Simulation summary

vacancy-ordered double perovskite cesium hexabromostannate(IV), (111) facet, 12.5 Å film by LDA -> calculated E_g (direct) 1.461 eV
Al2GeTe(110) surface (I-42d, No. 122), 6.3 Å film by SCAN (remark: doubtful: the gap is so narrow that the bands may be crossed or inverted) -> calculated E_g (direct) 0.113 eV
CaSn2S3 (I4/mmm, No. 139) by rev-vdW-DF2 -> calculated E_g (direct) 0.297 eV
K2MgSnTe4(100) surface (I-42m, No. 121), 4.3 Å film by GW (G₀W₀@r²SCAN) -> calculated E_g (direct) 4.309 eV
Mg6S5Se(010) surface (C2/m, No. 12), 16.6 Å film by r²SCAN+D3(BJ) -> calculated E_g (direct) 2.235 eV
CdGeBr4 (C2/m, No. 12) by LDA -> calculated E_g (direct) 2.646 eV
ordered Mg0.2Cd0.8O(100) surface (I-4, No. 82), 15.7 Å film by HSE03 -> calculated E_g (direct) 0.698 eV
Cd4HgS4Te(100) surface (Imm2, No. 44), 8.5 Å film by HSEsol -> calculated E_g (direct) 1.590 eV
Ca2Ni3O8 (C2/m, No. 12) by HSE06 -> calculated E_g (direct) 2.767 eV
In2HfO5, (001) thin film, about 11 Å thick (on the ordered crystal's own axes) by PBEsol -> calculated E_g (direct) 2.042 eV
Rb2PdF3Br (Amm2), (110) surface, 9.0 Å film by r²SCAN+rVV10 (remark: doubtful: the cells may differ in a second way, such as a distortion that only some of them made, so their differences needn't come from the stated change) -> calculated E_g (direct) 1.573 eV
K2BaCd2Te4 (C2/m), (010) surface, 4.6 Å film by HISS -> calculated E_g (direct) 2.843 eV
Ca2ZrO4 (Pbam), (100) surface, 5.7 Å film by r²SCAN+D3(BJ)-ATM -> calculated E_g (direct) 2.429 eV
ZrSnO4 (C2/c), (110) surface, 9.2 Å film by r2SCAN -> calculated E_g (direct) 3.357 eV
Cs2ThI6(10-10) surface (P-3m1, No. 164), 21.7 Å film by PBEsol -> calculated E_g (direct) 3.081 eV
ordered Sb2Se0.5Te2.5(010) surface (Imm2, No. 44), 12.3 Å film by SG4 (remark: doubtful: the gap is so narrow that the bands may be crossed or inverted) -> calculated E_g (direct) 0.128 eV